Simulation summary

[rev-vdW-DF2] Ru(hfac)2(CO)2 adsorbed on Ru(0001) precovered with 3.8 NH per nm², 1.59 nm² cell, hfac: hexafluoroacetylacetonate (remark: this method missed its lab check on clean surfaces): binding energy to the surface (negative if bound) = -2.84 eV, adsorption energy penalty vs. the clean surface (positive = weaker binding) = 0.51 eV
[RPBE//rev-vdW-DF2] HCHO on the (110) surface of molybdenum precovered with 6.2 bromine atoms per nm², in-plane cell area 1.12 nm² (remark: the same calculation in rev-vdW-DF2 missed its lab check on clean surfaces): binding energy to the surface (negative if bound) = -0.76 eV, adsorption energy penalty vs. the clean surface (positive = weaker binding) = 0.81 eV
[r2SCAN+rVV10] HNMe2 adsorbed on GaN(10-10), with one NH2 on each top Ga and one H on each top N, intact molecule, surface coverage 1.01 nm^-2 (remark: not checked against measurements): ΔE_ads (negative means binding) = -0.57 eV